Compound & Symmetry & System & Method & E_form [eV] \\
\hline
Al2 C1 N1 Ta4 & P-3m1, #164 & neutral interstitial O (Oᵢ), relative to the pure elements, supercell of 32 atoms & r2SCAN+D3(BJ) & -2.40 \\
Al1 Ga3 Sb4 & Pm, #6 & neutral Sb vacancy (V_Sb) (site 4 of 4), relative to the pure elements, supercell of 32 atoms & GGA-PBEsol & 2.95 \\